First-principles data

Crystal; Space group; System; Functional; Remark; d(Pt–O) of the most stretched bond at shear strain γ = 0% [Å]; d(Pt–O) of the most stretched bond at shear strain γ = 1.4% [Å]; d(Pt–O) of the most stretched bond at shear strain γ = 3.5% [Å]; d(Pt–O) of the most stretched bond at shear strain γ = 7% [Å]; d(Pt–O) of the most stretched bond at shear strain γ = 10.5% [Å]; d(Pt–O) of the most stretched bond at shear strain γ = 14% [Å]
PtCoO2; R-3m; delafossite structure, in shear on (0001) along [0-110], other stresses relaxed; r²SCAN; run without spin, though a magnetic state lies lower at the highest stress; 1.999; 1.999; 2.000; 2.003; 2.007; 2.014